- Cd₃TeS₂ (Cmc2₁, #36), put: acceptor, on: cation, density: 19, kelvin: 700, level: hse06-edges: py-sc-fermi, on r2SCAN's energies with HSE06's band edges base-10 logarithm of the hole carrier concentration per cubic centimeter at 700 K 13.9, Fermi level relative to the VBM at 700 K 0.90 eV